formula & symmetry & case & theory & remark & result & experiment \\
\hline
Hf3 O2 Zr3 & C2 & - & PBEsol & - & enthalpy of formation -1.48 eV/atom & - \\
strontium stannate & Imma & - & PBEsol & - & a-axis lattice constant 5.718 Å; lattice constant b 8.055 Å; length of lattice vector c 5.773 Å; mass density 6.353 g/cm3; average nearest-neighbor distance 2.147 Å & SrSnO3 (perovskite, Pnma): density 6.434 g/cm³ (from unit-cell volume) \\
Mg2CaHgSe4 & R3m & - & PBE & - & mean atomic volume 23.3 Å3/atom & - \\
Se1 Te1 V1 & - & 2D sheet, +3% uniaxial strain in its plane, at right angles to a shortest lattice vector & LDA & - & calculated VBM–CBM gap 0.00 eV & - \\
Ga4 S1 Se2 Te1 & P3m1 & -3.6% biaxial strain in the (0001) plane & PET-MAD-S 1.6+D3(BJ) (machine-learned potential) & - & minimum optical phonon frequency ω$_{min}$ at the Γ point (imaginary modes negative) 18.99 cm^-1 & - \\
Ti2ZrN3 & I4/mmm & - & PET-OMat-S (machine-learned potential) & - & mean atomic volume 10.6 Å3/atom & - \\
1T-molybdenum disulfide & P$\bar{3}$m1 & - & HSE06 & - & calculated VBM–CBM gap 0.00 eV & - \\
layered hexagonal aluminum nitride & - & - & PBE & - & ΔE relative to the ZB phase 89.87 meV/atom & - \\
Bi2Te3 & - & sheet, +1% uniaxial strain along a shortest lattice vector & PBEsol & - & E$_{vac}$ − E$_{VBM}$ 5.43 eV & - \\
Al3 As2 In3 P1 Sb3 & Cm & at 1 GPa & PBEsol & doubtful: the gap is so narrow that the bands may be crossed or inverted & calculated VBM–CBM gap 0.04 eV & - \\
silicon diselenide & I$\bar{4}$2d & on the lattice of SiS2 & rev-vdW-DF2 & - & electron effective mass 0.38 m0 & - \\
Al3 Cu1 Pt1 & P3m1 & +1% biaxial strain in the (0001) plane & PBE & without LO-TO splitting & highest Γ-point phonon frequency 363 cm^-1 & - \\
N4 W3 Zr1 & C2/m & - & LDA & doubtful: it includes the strain energy of another functional's geometry & enthalpy of formation -0.74 eV/atom & - \\
α-cristobalite silica & P4$_{1}$2$_{1}$2 & +3% biaxial strain in the (110) plane & LDA & - & directionally averaged hole effective mass (harmonic mean) 1.720 m0 & - \\
Ge3 N8 Si3 & Imm2 & +2.25% uniaxial strain along [100], other dimensions held & PBE & doubtful & directionally averaged hole effective mass (harmonic mean) 0.774 m0; strain energy per atom 7.893 meV/atom & - \\
MoRu & P-6m2 & - & vdW-DF-cx & - & mean atomic volume 14.5 Å3/atom & - \\
Li2 Nb1 O6 V1 & R3 & - & PW91 & doubtful: it includes the strain energy of another functional's geometry & enthalpy of formation -2.47 eV/atom & - \\
Al2 As1 P1 & P3m1 & +1% biaxial strain in the (0001) plane & r2SCAN & - & minimum optical phonon frequency ω$_{min}$ at the Γ point (imaginary modes negative) 53.02 cm^-1; ⟨ε$_{∞}$⟩ 7.803; direction-averaged n(0) 2.793; birefringence (n$_{e}$ − n$_{o}$) -0.018 & - \\
Hf1 O6 Ta1 Zr1 & P3m1 & - & PBE & - & a-axis lattice constant 3.575 Å; length of lattice vector c 8.821 Å; mass density 9.298 g/cm3; average nearest-neighbor distance 2.177 Å; minimum first-shell distance around Hf 2.188 Å; largest Hf–ligand distance in the first coordination shell 2.211 Å & - \\
B2 N3 Sc1 & Cm & +1.5% biaxial strain in the (001) plane & PBE & - & largest Sc–ligand distance in the first coordination shell 2.120 Å; perpendicular strain ε$_{⊥}$ along the (001) normal -0.718 % & - \\
elpasolite (dipotassium sodium hexafluoroaluminate) & - & +1.5% biaxial strain in the (111) plane & PBE & - & ε$_{s}$ 7.9 & - \\
As1 In2 P1 & P3m1 & - & B3LYP & - & calculated VBM–CBM gap 0.76 eV & - \\
Al2 C2 Hf1 Ta3 & P3m1 & - & MACE-MPA-0 (machine-learned potential) & - & mean atomic volume 14.9 Å3/atom & - \\
Bi7 Cs3 Se12 & Cm & +1% uniaxial strain along [100] & PET-OMat-S+D3(BJ) (machine-learned potential) & - & strain energy per atom 0.316 meV/atom; uniaxial normal stress (compression negative) 0.308 GPa & - \\
ZrVCl6 & Fm-3m & - & PBEsol & not the ground state & mean atomic volume 28.7 Å3/atom & - \\
cubic gallium arsenide & - & +0.75% biaxial strain in the (110) plane & GFN1-xTB (tight binding) & - & minimum optical phonon frequency ω$_{min}$ at the Γ point (imaginary modes negative) 206.6 cm^-1 & - \\
Al1 Cr4 S8 & F$\bar{4}$3m & on the lattice of Mo4AlS8 & HSEsol & - & max. atomic spin moment m$_{s}$ 2.979 μ_B & - \\
Ge1 In2 Te4 & - & 2D sheet, +0.75% biaxial strain in its plane & WC & - & D(E) averaged from about 0.2 eV below to about 0.2 eV above E$_{F}$ 0.227 states/eV per atom & - \\
Fe2Co3Pt3 & P-4m2 & - & PET-OMat-S (machine-learned potential) & - & Voigt–Reuss–Hill shear modulus 105.0 GPa; E$_{Hill}$ 231.7 GPa; stiffness matrix element C11 164.9 GPa; stiffness matrix element C12 53.44 GPa; stiffness matrix element C13 59.58 GPa; stiffness matrix element C33 207.9 GPa & - \\
Co2 Pd1 Pt1 & Pmmm & - & SevenNet-0 (machine-learned potential) & - & Voigt–Reuss–Hill shear modulus 63.44 GPa; E$_{Hill}$ 171.2 GPa; Hill-averaged Poisson ratio 0.350; aggregate compressional wave velocity V$_{P}$ 4.609 km/s; transverse acoustic velocity v$_{T}$ in polycrystalline form 2.216 km/s; Debye characteristic temperature from elastic data 311.7 K & - \\
cubic rubidium cadmium fluoride & - & - & r2SCAN & - & mean atomic volume 17.2 Å3/atom & - \\
calcite LuBO3 & R-3c & - & RPBE+U & - & electron effective mass 0.48 m0 & - \\